First-principles data

Cd₃Hg₅S₆Se₂ (#156) by HSE → electron effective mass 0.07 m_e
LiAgGa2Se3Te (P1) by GGA-PBEsol → transverse speed of sound in a polycrystal 1.838 km/s, elastic Debye temperature 209.8 K
Cd₃Zn₃SeTe₅ (#156) by HSE → lattice constant a 4.430 Å, lattice constant c 21.98 Å, density 5.559 g/cm³, mean distance to the nearest neighbour 2.686 Å, shortest distance from Se to its first shell of neighbours 2.476 Å, longest distance from Se to its first shell of neighbours 2.642 Å
Zr₃PtPd₂Al₃ (#189) by r²SCAN → density of states within about 0.2 eV of the Fermi level 0.647 states/eV per atom
Cu₂InAlS₂Se₂ (#1) by GGA-PBEsol → bulk modulus 75 GPa
ZnCdSn₃O₈ (#8) by GGA-PBEsol → volume 13.0 Å³/atom
ScInAl2N4 (P2/m) by GGA-PBEsol → long-wavelength refractive index (mean over directions) 2.762
YZrZn₆ (#187) by GGA-PBEsol → density of states within about 0.2 eV of the Fermi level 0.432 states/eV per atom, elastic constant C11 93.67 GPa, elastic constant C12 115.5 GPa, elastic constant C13 69.03 GPa, elastic constant C33 177.6 GPa, elastic constant C44 47.52 GPa
PtAu₂Cu₉ (#164) by EAM (force field) → lowest optical phonon at the zone centre (negative if imaginary) 56.28 cm⁻¹
Cs₃LaSc₂S₆ (#8) by r2SCAN+rVV10 → volume 27.7 Å³/atom
TiZrSSe3 (P3m1) by HSE06+D3(BJ) → volume 21.7 Å³/atom
LiCa₂Mg₃Au₆ (#65) by MACE-MPA-0 (machine-learned potential) → volume 20.0 Å³/atom
Sr₂TiRuO₆ (#87), P = 10 GPa by r²SCAN → lattice constant a 5.435 Å, lattice constant c 7.745 Å, density 6.100 g/cm³, mean distance to the nearest neighbour 2.058 Å, shortest distance from Ti to its first shell of neighbours 1.919 Å, longest distance from Ti to its first shell of neighbours 1.924 Å
CdSnZn₂Te₄ (#82) by r2SCAN+D3(BJ)-ATM → static dielectric constant 14.7
GeSi5C2 (Pmm2), +1.2% uniaxial strain along [100] by HISS → lowest optical phonon at the zone centre (negative if imaginary) 115.9 cm⁻¹
InGa3As4 (I-42m), at 6 GPa by HSE → lowest optical phonon at the zone centre (negative if imaginary) 63.42 cm⁻¹
Zr2WAu (Fm-3m) by HSE (remark: without LO-TO splitting) → highest zone-center phonon 201 cm-1
InAl2P2Sb (Cm), +2.4% uniaxial strain along [100], other dimensions held by SOGGA11-X → calculated band gap 3.33 eV
Cs₂AuBr (#63) by GGA-PBEsol → hole mass (harmonic mean over directions) 0.466 m_e, shear modulus (Hill average) 5.94 GPa, Young's modulus (Hill average) 15.20 GPa, Poisson's ratio (Hill average) 0.279, longitudinal speed of sound in a polycrystal 1.918 km/s
RhNi₃Al₄ (#229) by GGA-PBEsol → density of states within about 0.2 eV of the Fermi level 0.543 states/eV per atom
MgAl₂SnO₆ (#146), (0001) plane strained biaxially by +1% by LDA → energy relative to the unstrained cell 2.790 meV/atom, mean in-plane stress, positive in tension 4.641 GPa
La₃GaO (#123) by SCAN+rVV10 → density of states within about 0.2 eV of the Fermi level 0.866 states/eV per atom
Be2ZnCdSe4 (Pm) by optPBE-vdW → formation energy -0.72 eV/atom
Ni₂P (#140), P = 8 GPa by CHGNet 0.3.0 (machine-learned potential) (remark: doubtful: it relaxed to a cell whose proportions differ from the given one's by over 8%) → lowest optical phonon at the zone centre (negative if imaginary) 55.22 cm⁻¹